Computed values

When the (100) surface of AsIn₅Sb₄ (No. 119) (4.7 Å slab) is calculated with r2SCAN meta-GGA, the calculated min. direct gap is 1.033 eV.